Within r²SCAN, tetragonal ScTi₂Ni₉ [P4/mmm] (remark: metallic, and in good metals electrons carry most of the heat) is found to have a ratio of bulk modulus to shear modulus of 2.10, a longitudinal speed of sound of 6.33 km/s, a speed of sound (transverse waves) of 3.42 km/s, a mean sound velocity v_m of 3.81 km/s, a Debye temp. of 500 K and a minimum lattice thermal conductivity of 1.4 W/m·K. Within r2SCAN+rVV10, rhombohedral RbPt₂Te₃ [R-3m] is found to have a ratio of bulk modulus to shear modulus of 1.85, a longitudinal speed of sound of 2.53 km/s, a speed of sound (transverse waves) of 1.42 km/s, a mean sound velocity v_m of 1.58 km/s, a Debye temp. of 150 K and a minimum lattice thermal conductivity of 0.31 W/m·K. NaNd3GeS7 [P63] was studied in r²SCAN, where its ratio of bulk modulus to shear modulus equals 1.90, its longitudinal speed of sound equals 4.95 km/s, its speed of sound (transverse waves) equals 2.76 km/s, its mean sound velocity v_m equals 3.07 km/s, its Debye temp. equals 325 K and its minimum lattice thermal conductivity equals 0.73 W/m·K. Within r²SCAN, tetragonal Sc₂Ir₅SnSi₂ [P4/mbm] (remark: metallic, and in good metals electrons carry most of the heat) is found to have a ratio of bulk modulus to shear modulus of 1.95, a longitudinal speed of sound of 5.31 km/s, a speed of sound (transverse waves) of 2.93 km/s, a mean sound velocity v_m of 3.26 km/s, a Debye temp. of 388 K and a minimum lattice thermal conductivity of 0.99 W/m·K.